Calculated properties

TiTaVIr (space group Pmmm) was studied in DFT-r2SCAN, where its Ta-site field-gradient asymmetry parameter equals 0.03.
orthorhombic GePt<sub>2</sub>Sr<sub>2</sub> (space group Fdd2) was studied in DFT-r2SCAN, where its Ge-site field-gradient asymmetry parameter equals 0.42.
Within DFT-r2SCAN, orthorhombic GaPt<sub>3</sub>Rh (space group Cmcm) is found to have a Rh-site field-gradient asymmetry parameter of 0.33.
Within DFT-r2SCAN, tetragonal Au<sub>5</sub>Ba<sub>2</sub>In<sub>3</sub> (space group P-4m2) is found to have a Ba-site field-gradient asymmetry parameter of 0.08.
monoclinic Ni<sub>2</sub>Pt<sub>8</sub>Rh (space group C2/m) was studied in DFT-r2SCAN, where its Rh-site field-gradient asymmetry parameter equals 0.89.
orthorhombic Ba<sub>2</sub>Pt<sub>3</sub>Zn<sub>5</sub> (space group Ibam) was studied in DFT-r2SCAN, where its Ba-site field-gradient asymmetry parameter equals 0.24.
hexagonal CuMgP (space group P-62m) was studied in DFT-r2SCAN, where its Mg-site field-gradient asymmetry parameter equals 0.04.
Within DFT-r2SCAN, orthorhombic PtRhRu (space group Imm2) is found to have a Ru-site field-gradient asymmetry parameter of 0.40 and a Rh-site field-gradient asymmetry parameter of 0.25.